HSE06 run on HfO2 (Pca21), vacancy of O next to a vacancy of O, charge +1, spin 1/2, on the O site with 3 Hf at a mean 2.10 Å and the O site with 4 Hf at a mean 2.18 Å, about C1 symmetry (remark: the electron may be partly the host's own) finished: total spin-up minus spin-down population of the Hf atoms = 0.68 electrons, total spin-up minus spin-down population of the O atoms = 0.32 electrons